Ti2ZnN MAX phase, Mo substitutional on Ti (Mo(Ti)), 1 of 16 replaced / PBEsol / DOS near EF (about ±0.4 eV) 0.536 states/eV per atom
ordered Hf0.5Ti0.5Br3 (space group P-31m) / r2SCAN+D3(BJ) (remark: doubtful: the run may have ended in a false, metastable or unconverged electronic or spin state) / DOS near EF (about ±0.4 eV) 0.414 states/eV per atom / DOS spin polarization near EF 68.28 % / largest single-site spin moment (m_max) 0.831 Bohr magnetons
Pt-Pd-Al compound PtPdAl (space group Pnma) / r2SCAN+SOC / DOS near EF (about ±0.4 eV) 0.330 states/eV per atom
tantalum silicide TaSi2 (space group P3112), Pd substitutional on Ta (Pd(Ta)), 1 of 9 replaced / GAM / DOS near EF (about ±0.4 eV) 0.292 states/eV per atom
Au-Cu-In compound AuCu4In (space group F-43m) / r2SCAN / DOS near EF (about ±0.4 eV) 0.325 states/eV per atom
tantalum niobium cobalt phosphide TaNbCo2P2 (space group Pmn21) / SOGGA11 / DOS near EF (about ±0.4 eV) 0.729 states/eV per atom / enthalpy of mixing ΔH_mix from the Pnma end members TaCoP and NbCoP -2.494 meV per atom
ordered Sn0.5Ge2.5C (space group P1), neutral Sn-site vacancy (V(Sn)), supercell size: 32 atoms / MVS / DOS near EF (about ±0.4 eV) 0.139 states/eV per atom
tau-MnAl, Cr substitutional on Al (Cr(Al)), 1 of 16 replaced / r2SCAN (remark: doubtful) / DOS near EF (about ±0.4 eV) 0.545 states/eV per atom / DOS spin polarization near EF -40.36 % / cell spin magnetic moment 39.93 Bohr magnetons / largest single-site spin moment (m_max) 3.234 Bohr magnetons
HfZr2CrN4 (space group I-4m2), neutral Zr-on-Hf antisite, 32-atom cell / HSE06 / DOS near EF (about ±0.4 eV) 0.236 states/eV per atom / DOS spin polarization near EF 18.30 % / cell spin magnetic moment 12.7 Bohr magnetons / largest single-site spin moment (m_max) 3.074 Bohr magnetons
Sc-Pt compound ScPt2 (space group Fddd) / r2SCAN-L / DOS near EF (about ±0.4 eV) 0.342 states/eV per atom
Y6AlTe2 (space group P-62m), neutral Te-on-Y antisite (11-fold site), 27-atom cell / PBEsol / DOS near EF (about ±0.4 eV) 0.991 states/eV per atom
Pt-Ag compound Pt4Ag5 (space group I4/mmm), Cu substitutional on Pt (Cu(Pt)), 1 of 12 replaced / r2SCAN / DOS near EF (about ±0.4 eV) 0.522 states/eV per atom
Mo1 S2 Se2 Ti1 (space group Pm), I substitutional on S (I(S)) (site 3 of 4), 25% I-doped / HSE06 / DOS near EF (about ±0.4 eV) 0.443 states/eV per atom
TiAu4 (space group C2/m), Bi substituting for Ti, 1 in 6 / r2SCAN+rVV10 / DOS near EF (about ±0.4 eV) 0.528 states/eV per atom
Mg-Au-Ga compound Mg2AuGa2 (space group C2/m), Ag substitutional on Mg (Ag(Mg)) (9-fold site), 1 of 12 replaced / SOGGA11 / DOS near EF (about ±0.4 eV) 0.295 states/eV per atom
Nb-Mo-Rh compound Nb4Mo3Rh (space group Pmmm), Sc substitutional on Nb (Sc(Nb)) (next to 4 Mo and 4 Rh), 1 of 16 replaced / HSE06 / DOS near EF (about ±0.4 eV) 0.499 states/eV per atom
Ni-Au-Ag-Sn compound Ni2AuAgSn4 (space group C2/m) / AM05 / DOS near EF (about ±0.4 eV) 0.450 states/eV per atom
Nb-Au compound Nb3Au2 (space group I4/mmm), W substitutional on Nb (W(Nb)) (next to 2 Au and 12 Nb), 16.7% W-doped / LAK / DOS near EF (about ±0.4 eV) 0.590 states/eV per atom
La-Au-Cu compound LaAuCu4 (space group F-43m) / PBEsol / DOS near EF (about ±0.4 eV) 0.456 states/eV per atom
PdGa4Al (space group I4/mcm), Ni substituting for Pd, 1 in 4 / HSE06 (remark: doubtful) / DOS near EF (about ±0.4 eV) 0.207 states/eV per atom
D019 MoCo3 (space group P63/mmc) / r2SCAN / DOS near EF (about ±0.4 eV) 0.712 states/eV per atom / DOS spin polarization near EF 8.23 % / largest single-site spin moment (m_max) 0.671 Bohr magnetons
Ru-Co-Ag compound RuCo2Ag (space group P3m1), neutral Ag-site vacancy (V(Ag)), supercell size: 36 atoms / PBEsol / DOS near EF (about ±0.4 eV) 1.058 states/eV per atom / DOS spin polarization near EF -14.28 % / cell spin magnetic moment 25.92 Bohr magnetons / largest single-site spin moment (m_max) 1.755 Bohr magnetons
Ba1 P1 Pd2 Sb1 (space group Fmmm), S substitutional on P (S(P)), 1 of 6 replaced / PBEsol / DOS near EF (about ±0.4 eV) 0.423 states/eV per atom
Pt3CuAl2 (space group P4/mmm), Ag substituting for Cu, 1 in 4 / PBEsol / DOS near EF (about ±0.4 eV) 0.306 states/eV per atom
barium palladium gold antimonide Ba2Pd4AuSb3 (space group P-4m2), neutral Pd-site vacancy (V(Pd)) (site 2 of 3), supercell size: 30 atoms / r2SCAN / DOS near EF (about ±0.4 eV) 0.501 states/eV per atom
Ti4N2PSb (space group P-6m2), Se substituting for P, 1 in 4 / r2SCAN / DOS near EF (about ±0.4 eV) 0.499 states/eV per atom
Al2 C1 N1 Nb4 (space group P-3m1), Sb substitutional on Nb (Sb(Nb)) (next to 3 C), 6.25% Sb-doped / PBEsol / DOS near EF (about ±0.4 eV) 0.458 states/eV per atom
zirconium aluminum nitride Zr4AlN2 (space group Cmcm), Cl substitutional on N (Cl(N)), 1 of 8 replaced / PBEsol (remark: doubtful: it relaxed to a cell whose proportions differ from the given one's by over 8%) / DOS near EF (about ±0.4 eV) 0.449 states/eV per atom
niobium telluride Nb3Te (space group Pm-3n), Li substitutional on Nb (Li(Nb)), 16.7% Li-doped / rev-vdW-DF2 / DOS near EF (about ±0.4 eV) 0.693 states/eV per atom
Ta-Nb-Co compound Ta2Nb5Co6 (space group R-3m) / r2SCAN / DOS near EF (about ±0.4 eV) 1.012 states/eV per atom
Cu-Al compound CuAl3 (space group I4/mmm), Hg substitutional on Al (Hg(Al)) (site 1 of 2), 1 of 24 replaced / r2SCAN+SOC / DOS near EF (about ±0.4 eV) 0.349 states/eV per atom
Pd-Ag-Bi compound Pd6AgBi (space group P4/mmm), neutral Bi-site vacancy (V(Bi)), supercell size: 32 atoms / HSE06 / DOS near EF (about ±0.4 eV) 0.645 states/eV per atom